First-principles data

| compound | symmetry | system | functional | remark | result |
|---|---|---|---|---|---|
| TaWIr3Co3 | No. 38 | - | DFT-HSE06 | - | calculated electronic band gap 0.00 eV |
| aluminum oxychloride (AlOCl) | - | neutral Vac_Al in a sheet, 24 atoms per supercell | DFT-r2SCAN | doubtful | work function φ 8.07 eV |